{"formula": "monoclinic ZrO₂", "sg": "P2₁/c", "case": "fourfold-coordinated O site", "xc": "HSE06", "distance from O to Zr (the nearest Zr) [Å]": 2.15, "stretching force constant between O and Zr (the nearest Zr) [eV/Å²]": 3.5, "distance from O to Zr (the 2nd nearest Zr) [Å]": 2.18, "stretching force constant between O and Zr (the 2nd nearest Zr) [eV/Å²]": 2.9, "distance from O to Zr (the 3rd nearest Zr) [Å]": 2.24, "stretching force constant between O and Zr (the 3rd nearest Zr) [eV/Å²]": 1.4}